Computed values

With DFT (PBEsol), we obtain for a (10-11) slab of V-Fe compound V6Fe7 in R-3m (slab thickness = 3.9 Å) (remark: doubtful) a net magnetization of 0.58 μB/atom. With SevenNet-l3i5 (machine-learned potential), we obtain for lanthanum indium gallium oxide (La2InGaO6) in C2/m a Debye characteristic temperature from elastic data of 391.0 K. Calculations on a (010) slab of scandium cobalt silicide (Sc2CoSi2) in C2/m (slab thickness = 7.8 Å) with HSE06 hybrid DFT yield a density of states within about 0.2 eV of the Fermi energy of 0.448 states/eV per atom. With PET-OMat-S+D3(BJ) (machine-learned potential), we obtain for the point defect Cl_Se in Zn7S4Se3 in R3 (1 out of 6) an energy of substitution of 0.33 eV. With r2SCAN meta-GGA, we obtain for a neutral Ti vacancy in Ti2NbZn in P4/mmm (32-atom cell) an avg. 1NN radial relaxation around the defect (+ outward, − inward) of -0.033 Å and a maximum host-atom displacement of 0.122 Å. Calculations on the neutral point defect Fe_La in lanthanum iron oxide (LaFeO3) in Imma (40-atom cell, μi = μi(pure element)) with r2SCAN meta-GGA yield a defect formation energy of 7.57 eV. With DFT-LDA, we obtain for KOsOBr4 in C2/m (remark: doubtful: it includes the strain energy of another functional's geometry) a heat of formation of -1.11 eV/atom. Calculations on the RbAlSbH (11-20) surface in R3m (slab thickness = 4.4 Å) with HSE06 hybrid DFT yield a separation of the film's two opposite outermost atomic planes of 2.979 Å and a shortest nearest-neighbor distance of 1.629 Å. Calculations on a (11-20) slab of barium gold silicide (Ba2AuSi) in R3m (slab thickness = 6.7 Å) with r2SCAN meta-GGA yield an E_surf of 0.53 J m⁻². Calculations on SnGe3S2Te2 in Pm with HSE06 hybrid DFT yield a theoretical largest spacing between adjacent energy levels near the Fermi level of 0.655 eV and a theoretical electronic gap between occupied and empty levels of 0.655 eV. Calculations on the FrAuI2Cl (100) surface in I4/mmm (slab thickness = 4.1 Å) with DFT (PBEsol) yield an E_surf of 0.15 J m⁻². Calculations on the point defect Pb_Al in Ga3AlN2P2 in Amm2 (1 out of 4) with HSE06 hybrid DFT (remark: doubtful: the moment doesn't fit the electron count, so bands are partly filled on this k-mesh) yield a theoretical electronic gap between occupied and empty levels of 0.000 eV, a net spin magnetic moment per cell of 0.750 μ_B and a highest spin magnetic moment among all atomic sites of 0.152 μ_B. Calculations on cobalt platinum telluride (Co2PtTe6) in P-31m with PET-OMat-S (machine-learned potential) yield a second-order elastic constant C44 of 14.78 GPa, a Poisson's ratio (Voigt–Reuss–Hill average) of 0.307, a longitudinal acoustic velocity (polycrystalline average) of 2.926 km/s, an isotropic aggregate VS of 1.543 km/s and a Debye characteristic temperature from elastic data of 177.7 K. With DFT-LDA, we obtain for the Pd-Cu compound PdCu19 in P4/mmm (remark: doubtful: it includes the strain energy of another functional's geometry) a heat of formation of -0.01 eV/atom. With r2SCAN meta-GGA, we obtain for the point defect Zn_In (next to 4 P) in In4AlP4As in I-4m2 (25% Zn doping) a theoretical largest spacing between adjacent energy levels near the Fermi level of 1.256 eV and a theoretical electronic gap between occupied and empty levels of 0.000 eV. With HSE06 hybrid DFT, we obtain for the Ti-Nb-Ni-Zn compound TiNbNi2Zn2 in P-3m1 (remark: doubtful: it includes the strain energy of another functional's geometry) a heat of formation of -0.25 eV/atom. With SevenNet-l3i5 (machine-learned potential), we obtain for the point defect In_Ir (site 3 of 3) in Ru-Ir compound RuIr3 in C2/m (1 out of 24) an energy of substitution of 0.67 eV. Calculations on the Hf-Cu compound Hf5Cu3 in P4/mmm with optPBE-vdW yield a density of states within about 0.4 eV of the Fermi energy of 0.767 states/eV per atom. With HISS, we obtain for I substituting for Se (site 4 of 4) in HfZrS2Se2 in P3m1 (1 in 16) (remark: doubtful) a net spin magnetic moment per cell of 0.500 μ_B and a highest spin magnetic moment among all atomic sites of 0.060 μ_B. With PET-MAD-S 1.6 (machine-learned potential), we obtain for Bi2In3SbTe9 in Cm (remark: doubtful: it includes the strain energy of another functional's geometry) a heat of formation of -0.32 eV/atom. Calculations on a neutral Cu vacancy (site 5 of 6) in Mg3Cu8Zn in Cm (36-atom cell) with r²SCAN+D3(BJ) yield a density of states within about 0.4 eV of the Fermi energy of 0.348 states/eV per atom. Calculations on cadmium mercury zinc telluride (CdHgZn5Te7) in R3m with r²SCAN+D3(BJ) yield a theoretical largest spacing between adjacent energy levels near the Fermi level of 0.968 eV and a theoretical electronic gap between occupied and empty levels of 0.968 eV. With MACE-MPA-0 (machine-learned potential), we obtain for hafnium titanium zirconium oxide (HfTi5Zr2O2) in I4/mmm a bulk modulus of 125 GPa. With optB88-vdW, we obtain for a (11-20) slab of thallium cadmium chromium chloride (TlCdCrCl6) in P312 (slab thickness = 13.0 Å) an ionization energy of 6.60 eV.